Simulation summary

Fe5Ge2B (I4/mcm, tetragonal), (111) surface plane / DFT-r2SCAN / work function: 4.42 eV
AlNb3C2 (P6_3/mmc, hexagonal), (10-12) surface plane / DFT-r2SCAN / work function: 3.54 eV
In4PbBi3 (I4/mcm), (103) surface / r2SCAN+rVV10 / work function: 4.14 eV
Fe2ThGe2 (I4/mmm, tetragonal), (116) surface plane / DFT-r2SCAN / work function: 3.81 eV
Sc3Fe (Cmcm), (021) surface / DFT-r2SCAN / work function: 2.85 eV
Ta2Ti3C4 (C2/m, monoclinic), (001) surface plane / DFT-r2SCAN / work function: 3.76 eV
SnMg (P4/mmm, tetragonal), (212) surface plane / DFT-r2SCAN / work function: 3.89 eV
MgCu2-type Pt2Ba, (311) surface plane / DFT-r2SCAN / work function: 2.75 eV
InSb2Te (P4/mmm, tetragonal), (210) surface plane / DFT (LDA) / work function: 4.49 eV
W3B2 (P4/mbm, tetragonal), (211) surface plane / DFT-r2SCAN / work function: 4.59 eV
Ti4WC5 (I4/m), (310) surface / DFT-r2SCAN / work function: 3.93 eV
Tl3Th (Pm-3m, cubic), (211) surface plane / DFT-r2SCAN / work function: 3.58 eV
Ti2TaC (C2/m), (11-2) surface / DFT-r2SCAN / work function: 4.15 eV
α-Ti, (20-21) surface plane / DFT-r2SCAN / work function: 3.89 eV [experiment: Ti (P63/mmc): work function = 4.3 eV (approximate value)]
Lu3HfAs4 (Cmmm), (201) surface / DFT-r2SCAN / work function: 3.62 eV
Al2Co3Fe (P-3m1, trigonal), (11-20) surface plane / r2SCAN+rVV10 / work function: 4.91 eV
Ni, (110) surface plane / DFT-r2SCAN / work function: 4.49 eV [experiment: work function = 5.04 eV (fcc, single crystal, (110) face, photoemission)]
MgRhSb (F-43m), (100) surface / DFT-r2SCAN / work function: 3.99 eV
HoIr3Ge7 (R-3c), (10-10) surface / r2SCAN+rVV10 / work function: 4.60 eV
TlDy2 (Pmmn, orthorhombic), (103) surface plane / DFT-r2SCAN / work function: 3.51 eV
Al3CuNb2 (R-3m, rhombohedral), (02-21) surface plane / DFT-r2SCAN / work function: 4.34 eV
NiFe2B (Pnma, orthorhombic), (010) surface plane / DFT-r2SCAN / work function: 3.77 eV
HfNb2Mo (Fm-3m), (310) surface / DFT-r2SCAN / work function: 3.60 eV
TaZrO4 (P2_1/c, monoclinic), (11-1) surface plane / DFT-r2SCAN / work function: 3.58 eV